{"formula": "Ti6Nb17WO36", "sg": "P1", "xc": "r²SCAN+U", "energy of formation [eV per atom]": -2.79}